Simulation summary

1. ordered MgBr0.5Cl1.5 (C2/m), atomically thin sheet, 2 layers: PBEsol+D3(BJ) electron affinity (EA) 2.7 eV
2. MoSeTe (P-3m1), sheet, 2 layers: LDA electron affinity (EA) 4.7 eV
3. PbSn2Se3 (P-3m1), (11-20) surface plane, 4.2 Å film: HSE06 electron affinity (EA) 3.3 eV
4. monoclinic AlGaO3 (C2/m), (100) surface plane, 5.9 Å film: PBE electron affinity (EA) 3.9 eV